Si(100)-(2×1) surface with two H per dimer (one on each atom) versus an amorphous SiO2 surface with 4.1 OH sites per nm², initial uptake of MoCl5 after the inhibitor (dimethylamino)trimethylsilane (100 Pa; a full layer wherever it stays), precursor at 10 Pa by transition-state theory on optB88-vdW//r2SCAN+rVV10 (no better than guessing on published processes) (remark: r2SCAN+rVV10 missed its lab check on sticking probabilities; first steps on ideal surfaces, not a film's selectivity; one patch of a glass that a learned potential made; the slab has a lower form; this approach missed its lab check on selectivity) => log₁₀[r_uptake(H-terminated Si)/r_uptake(SiO2)] at 250 °C 9.6